Simulation summary

r²SCAN predicts that a neutral selenium vacancy (V_Se) (site 1 of 2) in Ge1 La8 S3 Se4 (space group R-3m, #166) (pure-element reservoirs, 32-atom supercell) has a formation energy of 4.68 eV.
r²SCAN gives a neutral gallium-on-aluminum antisite (Ga_Al) (next to 1 As and 3 Sb) in Al2 As1 Ga2 Sb3 (space group P1, #1) (pure-element reservoirs, 32-atom supercell) a formation energy of 0.11 eV.
r2SCAN+rVV10 gives the neutral palladium self-interstitial (Pd_i) in lead palladium fluoride (PbPdF4) (space group I4/mcm, #140) (pure-element reservoirs, 24-atom supercell) a formation energy of 2.21 eV.
HSE gives a neutral Ni-on-Co antisite in Rb2Co2NiS4 (space group Fmmm) (36-atom cell, from the pure elements) (remark: doubtful: it includes the strain energy of another functional's geometry) a formation energy of -0.20 eV.
GGA-PBEsol predicts that a neutral hafnium vacancy (V_Hf) in hafnium gallium sulfide (HfGaS) (space group P4/nmm, #129) (pure-element reservoirs, 24-atom supercell) has a formation energy of 3.85 eV.
HSE gives a neutral Nb-on-Ta antisite (next to 6 Nb and 2 Ta) in Ta3Nb13 (space group Amm2) (32-atom cell, Ta-rich) (remark: doubtful: it includes the strain energy of another functional's geometry) a formation energy of -0.01 eV.
HSE predicts that a neutral Y vacancy in Y2ZnAl (space group Fm-3m) (32-atom cell, from the pure elements) (remark: doubtful: it includes the strain energy of another functional's geometry) has a formation energy of 2.55 eV.
r2SCAN+D3(BJ) predicts that a neutral selenium-on-indium antisite (Se_In) (site 1 of 3) in a sheet of indium gallium selenide (In7GaSe8) (pure-element reservoirs, 32-atom supercell) (remark: doubtful: it includes the strain energy of another functional's geometry) has a formation energy of 2.46 eV.
HSE gives the neutral aluminum self-interstitial (Al_i) in BaZnGa2Al intermetallic (space group I-4m2, #119) (pure-element reservoirs, 25-atom supercell) (remark: doubtful: it includes the strain energy of another functional's geometry) a formation energy of 2.41 eV.
r2SCAN+rVV10+SOC gives neutral interstitial boron (B_i) in zirconium tantalum silicide (ZrTaSi) (space group P4/nmm, #129) (pure-element reservoirs, 24-atom supercell) a formation energy of 1.04 eV.
HSE gives a neutral Nb vacancy (site 5 of 5) in Nb12Al3Sn (space group Pmmm) (32-atom cell, from the pure elements) (remark: doubtful: it includes the strain energy of another functional's geometry) a formation energy of 2.39 eV.
AM05 gives a neutral iridium vacancy (V_Ir) in TiIr2Cu intermetallic (space group P4/mmm, #123) (pure-element reservoirs, 32-atom supercell) (remark: doubtful: it includes the strain energy of another functional's geometry) a formation energy of 2.23 eV.
SevenNet-0 (machine-learned potential) predicts that a neutral lanthanum-on-nickel antisite (La_Ni) (6-fold site) in lanthanum zirconium nickel boride (LaZrNi8B2) (space group P6/mmm, #191) (pure-element reservoirs, 36-atom supercell) has a formation energy of 1.41 eV.
LDA gives a neutral selenium vacancy (V_Se) (site 1 of 6) in Pt3 Se6 Ta1 Te2 (space group P3m1, #156) (pure-element reservoirs, 36-atom supercell) (remark: doubtful: it includes the strain energy of another functional's geometry) a formation energy of 2.63 eV.
r2SCAN+rVV10 predicts that a neutral iron vacancy (V_Fe) in huntite-type LaFe3B4O12 (pure-element reservoirs, 40-atom supercell) (remark: not the ground state; doubtful: it includes the strain energy of another functional's geometry) has a formation energy of 8.29 eV.
GGA-PBEsol gives a neutral niobium vacancy (V_Nb) (next to 14 Nb) in Nb5Au2 intermetallic (space group I4/mmm, #139) (Nb-rich limit, 35-atom supercell) a formation energy of 4.11 eV.